Simulation summary

Formula  Space group  Case  Theory  Remark  Shortest defect bond length d_F-Ge from a single-k-point calculation in the 64-site supercell [Å]  P–Ge separation averaged over 3 neighbours of the defect's phosphorus atom (64-site supercell, single-k-point sampling) [Å]  net spin magnetic moment [Bohr magnetons]
diamond-cubic Ge  Fd-3m  P on Ge's site next to interstitial F, at the measured lattice, charge 0, C3v symmetry  DFT (r2SCAN)  the cell may be too small  2.050  2.408  0